SrCdWMoO8 (I-4)
functional: DFT (r2SCAN)
formation energy per atom: -2.40 eV atom⁻¹

orthorhombic RbKIn2PbSn (Imm2, orthorhombic)
functional: hybrid DFT (HSE06)
formation energy per atom: -0.23 eV atom⁻¹

monoclinic Hg3ZnS3Se (Pm, monoclinic)
functional: DFT-PBEsol
formation energy per atom: -0.33 eV atom⁻¹

KRb2F3 (I4/mmm)
functional: DFT (r2SCAN)
formation energy per atom: -2.59 eV atom⁻¹

Zn2Ga2O5 (R3m)
functional: DFT (r2SCAN)
formation energy per atom: -1.84 eV atom⁻¹

CSi5 (Imm2)
functional: DFT (r2SCAN)
formation energy per atom: 0.12 eV atom⁻¹

Rh3Ag (Cmmm)
functional: r2SCAN+D3(BJ)
formation energy per atom: 0.25 eV atom⁻¹

Sn5Si2C (Cmm2)
functional: DFT (r2SCAN)
formation energy per atom: 0.42 eV atom⁻¹

tetragonal Ti3GaN (P4/mbm, tetragonal)
functional: DFT-PBEsol
formation energy per atom: -1.11 eV atom⁻¹

hexagonal ZnAg6Al (P-6m2, hexagonal)
functional: DFT-PBEsol
formation energy per atom: -0.07 eV atom⁻¹

orthorhombic NaSe3 (Imm2, orthorhombic)
functional: DFT (r2SCAN)
formation energy per atom: -0.47 eV atom⁻¹

Au3AgBi2 (I4/mmm)
functional: DFT (r2SCAN)
formation energy per atom: 0.10 eV atom⁻¹

tetragonal Cd2GeS4 (I-4, tetragonal)
functional: SCAN
remark: doubtful: it includes the strain energy of another functional's geometry
formation energy per atom: -0.61 eV atom⁻¹

orthorhombic Ta2ZrMoP4 (Pmm2, orthorhombic)
functional: DFT (r2SCAN)
formation energy per atom: -1.00 eV atom⁻¹

TaTiRu6 (P4/mmm)
functional: DFT (r2SCAN)
formation energy per atom: -0.20 eV atom⁻¹

hexagonal YAu2Al3 (P6/mmm, hexagonal)
functional: hybrid DFT (HSE06)
remark: doubtful: it includes the strain energy of another functional's geometry
formation energy per atom: -0.65 eV atom⁻¹

orthorhombic Rb2AuCl (Cmcm, orthorhombic)
functional: TM
formation energy per atom: -1.05 eV atom⁻¹

trigonal Sc3Pt2 (P-3m1, trigonal)
functional: AM05+SOC
remark: doubtful: it includes the strain energy of another functional's geometry
formation energy per atom: -0.97 eV atom⁻¹

rhombohedral Hf2BSe (R3m, rhombohedral)
functional: TM
formation energy per atom: -1.08 eV atom⁻¹

monoclinic KTiO3 (C2/m, monoclinic)
functional: vdW-DF-cx
formation energy per atom: -2.58 eV atom⁻¹

CuTaSn (P63/mmc)
functional: WC
remark: doubtful: it includes the strain energy of another functional's geometry
formation energy per atom: 0.10 eV atom⁻¹

rhombohedral La2NiTe (R-3m, rhombohedral)
functional: r2SCAN+rVV10
formation energy per atom: -0.94 eV atom⁻¹

rhombohedral Cd4BeTe5 (R3m, rhombohedral)
functional: hybrid DFT (HSE06)
formation energy per atom: -0.52 eV atom⁻¹

tetragonal CaHfN2 (I41/amd, tetragonal)
functional: AM05
remark: doubtful: it includes the strain energy of another functional's geometry
formation energy per atom: -1.74 eV atom⁻¹

monoclinic Ga5NSb4 (Cm, monoclinic)
functional: r2SCAN+SOC
remark: doubtful: it includes the strain energy of another functional's geometry
formation energy per atom: -0.10 eV atom⁻¹

orthorhombic Rb2CdFCl3 (Immm, orthorhombic)
functional: DFT-PBEsol
formation energy per atom: -1.88 eV atom⁻¹

InAl2GaAs2Sb2 (Pm)
functional: DFT-PBEsol
formation energy per atom: -0.20 eV atom⁻¹

cubic YAg4Al (F-43m, cubic)
functional: SCAN+rVV10
formation energy per atom: -0.20 eV atom⁻¹

trigonal Ti3C2 (P-3m1, trigonal)
functional: TM
formation energy per atom: -0.82 eV atom⁻¹

orthorhombic YGaTe3 (Cmc21, orthorhombic)
functional: r2SCAN+D3(BJ)-ATM
formation energy per atom: -1.01 eV atom⁻¹

orthorhombic LiAgS (Cmme, orthorhombic)
functional: DFT-PBEsol
formation energy per atom: -0.71 eV atom⁻¹

trigonal Zn6S5Se (P31m, trigonal)
functional: rev-vdW-DF2
formation energy per atom: -0.88 eV atom⁻¹